Computed values

crystal; space group; theory; closest Mo–Pd contact distance [Å]; shortest Pd–Pd bond length [Å]; closest Pd–In contact distance [Å]
In1 Mo1 Pd6; No. 123; DFT (r2SCAN); 2.73; 2.73; 2.79